compound  space group  theory  result  experiment
GaB2N2P  I-4m2, tetragonal  AM05  mean atomic volume 9.5 Å^3/atom  -
zinc blende AlAs  -  DFT-PBEsol  unit-cell parameter a 5.682 Å; density ρ 3.691 g cm⁻³; nearest-neighbor distance averaged over all atoms 2.460 Å; mean interatomic distance between aluminum and its 4 nearest neighbouring atoms 2.460 Å  a = 5.66 Å (298 K), density = 3.73 g/cm³ (300 K)
TiPt2Al  P4mm  DFT-PBEsol  bulk elastic modulus 180 GPa  -
Ni2AgGe  Fm-3m, cubic  DFT (LDA)  mean atomic volume 12.4 Å^3/atom  -